Calculated properties

[DFT-PBEsol] Mn3Pt2Fe3 in R-3m (remark: not the ground state): magnetic moment per atom = 2.0 μ_B/atom
[DFT-PBEsol] MnFe6Co in P4/mmm: magnetic moment per atom = 2.0 μ_B/atom
[N12] CoNi3Ag2 in P3m1: magnetic moment per atom = 0.5 μ_B/atom
[r2SCAN+SOC] CrN in I4/mmm, -2% biaxial strain in the (110) plane: magnetic moment per atom = 0.0 μ_B/atom
[DFT-PBEsol] IrRhNiAg in Cmm2: magnetic moment per atom = 0.3 μ_B/atom
[DFT-r2SCAN] MnFe2Pt9 in P4/mmm (remark: not the ground state): magnetic moment per atom = 1.2 μ_B/atom
[r2SCAN+rVV10] Sn2CuO3 in P2_1/m: magnetic moment per atom = 0.1 μ_B/atom
[BEEF-vdW] CoGa2O6 in Pnnm, spins ferromagnetic: magnetic moment per atom = 0.3 μ_B/atom